{"compound": "silicon", "system": "carbon-zinc pair (C_Si–Zn_Si), charge 0, spin 1, about C3v symmetry, nucleus: Si with 4 Si at 2.36 to 2.37 Å, 3.85 Å from the atom with the most spin, mean of 3 alike", "method": "HSE06", "remark": "the isotropic part lacks core polarization", "principal ²⁹Si hyperfine value (smallest in size) [MHz]": -2.65, "principal ²⁹Si hyperfine value (middle in size) [MHz]": -2.73, "principal ²⁹Si hyperfine value (largest in size) [MHz]": -7.64}